compound	symmetry	case	method	result
rhombohedral Ni$_{3}$InSnSe$_{2}$	R$\bar{3}$m, #166	tin-119 Mössbauer spectra	DFT-r2SCAN	Sn Mössbauer isomer shift with respect to CaSnO$_{3}$ or SnO$_{2}$ 2.46 mm/s; Sn quadrupole splitting -3.03 mm/s; zz component of the Sn electric-field-gradient tensor in its principal axis system 36.5 ×10²¹ V/m²; (V$_{xx}$ − V$_{yy}$)/V$_{zz}$ at the Sn site 0.00
Ti2Rh3Sn	P-3m1	119Sn Mössbauer spectrum	DFT-r2SCAN	Sn Mössbauer isomer shift with respect to CaSnO$_{3}$ or SnO$_{2}$ 1.30 mm/s; Sn quadrupole splitting 0.38 mm/s; zz component of the Sn electric-field-gradient tensor in its principal axis system -4.62 ×10²¹ V/m²; (V$_{xx}$ − V$_{yy}$)/V$_{zz}$ at the Sn site 0.00
orthorhombic Zn$_{2}$Ti$_{2}$SnO$_{7}$	Cmcm, #63	tin-119 Mössbauer spectra	DFT-r2SCAN	Sn Mössbauer isomer shift with respect to CaSnO$_{3}$ or SnO$_{2}$ 3.59 mm/s; Sn quadrupole splitting 1.27 mm/s; zz component of the Sn electric-field-gradient tensor in its principal axis system -14.8 ×10²¹ V/m²; (V$_{xx}$ − V$_{yy}$)/V$_{zz}$ at the Sn site 0.41
cubic Sr$_{2}$MgSn	Fm$\bar{3}$m, #225	tin-119 Mössbauer spectra	DFT-r2SCAN	Sn Mössbauer isomer shift with respect to CaSnO$_{3}$ or SnO$_{2}$ 2.02 mm/s; Sn quadrupole splitting 0.00 mm/s
monoclinic Pd$_{3}$GaSn	P2$_{1}$/m, #11	tin-119 Mössbauer spectra	DFT-r2SCAN	Sn Mössbauer isomer shift with respect to CaSnO$_{3}$ or SnO$_{2}$ 1.81 mm/s; Sn quadrupole splitting 1.02 mm/s; zz component of the Sn electric-field-gradient tensor in its principal axis system -12.3 ×10²¹ V/m²; (V$_{xx}$ − V$_{yy}$)/V$_{zz}$ at the Sn site 0.10
monoclinic La$_{6}$Sn$_{2}$BiSe$_{3}$	C2/m, #12	tin-119 Mössbauer spectra	r2SCAN+rVV10	Sn Mössbauer isomer shift with respect to CaSnO$_{3}$ or SnO$_{2}$ 1.99 mm/s; Sn quadrupole splitting -0.07 mm/s; zz component of the Sn electric-field-gradient tensor in its principal axis system 0.84 ×10²¹ V/m²; (V$_{xx}$ − V$_{yy}$)/V$_{zz}$ at the Sn site 0.03
orthorhombic Sr$_{4}$Ga$_{3}$Sn	Pmm2, #25	tin-119 Mössbauer spectra	DFT-r2SCAN	Sn Mössbauer isomer shift with respect to CaSnO$_{3}$ or SnO$_{2}$ 1.90 mm/s; Sn quadrupole splitting 0.69 mm/s; zz component of the Sn electric-field-gradient tensor in its principal axis system -7.77 ×10²¹ V/m²; (V$_{xx}$ − V$_{yy}$)/V$_{zz}$ at the Sn site 0.69
Mg4In7Sn	P-1	119Sn Mössbauer spectrum	DFT-r2SCAN	Sn Mössbauer isomer shift with respect to CaSnO$_{3}$ or SnO$_{2}$ 2.69 mm/s; Sn quadrupole splitting -0.79 mm/s; zz component of the Sn electric-field-gradient tensor in its principal axis system 9.53 ×10²¹ V/m²; (V$_{xx}$ − V$_{yy}$)/V$_{zz}$ at the Sn site 0.03